{"compound": "non-crystalline InGaZnO4 formed by cooling at 270 kelvin per picosecond", "system": "Ga atom (neighbours O at 1.81, 1.89, 2.01 and 2.15 Å; H at 1.67 Å; nearest metal Zn at 3.11 Å; 1.67 Å from the defect) at an O vacancy holding one H (charge -1; as H on metal; the missing O was bonded to 1 In and 2 Ga; nearest metals Ga at 1.7 Å, Ga at 1.8 Å, In at 2.5 Å, Ga at 3.4 Å and Zn at 3.4 Å)", "method": "LAK ΔSCF on r²SCAN geometries", "remark": "not checked against measurements; a learned potential made the glass; metals trap two of the electrons, and in HSE06 such forms are almost never as stable as charge +1; includes a lasting rearrangement of the glass; without the cell's charged background, about 0.2 eV higher per unit of positive charge", "Ga 2p core-level binding energy shift relative to the Ga average in the defect-free film [eV]": 0.09}
{"compound": "amorphous form of Ga2O3", "system": "Ga atom (with a share of the trapped electrons; neighbours O at 1.91, 1.95 and 2.01 Å; nearest metal Ga at 2.45 Å; 1.63 Å from the defect) at an O vacancy holding one H (charge -1; as H on metal; the missing O was bonded to 3 Ga; nearest metals Ga at 1.1 Å, Ga at 1.6 Å, Ga at 2.5 Å, Ga at 3.1 Å and Ga at 3.4 Å)", "method": "HSE06 ΔSCF on r²SCAN geometries", "remark": "not checked against measurements; a learned potential made the glass; metals trap two of the electrons, and in HSE06 such forms are almost never as stable as charge +1; without the cell's charged background, about 0.2 eV higher per unit of positive charge", "Ga 2p core-level binding energy shift relative to the Ga average in the defect-free film [eV]": -0.07}